{"formula": "Mo2C", "sg": "Pbcn", "xc": "GGA-PBEsol", "volume [Å³/atom]": 12.2}
{"formula": "WSn3STe7", "sg": "Pm", "xc": "rev-vdW-DF2", "volume [Å³/atom]": 29.6}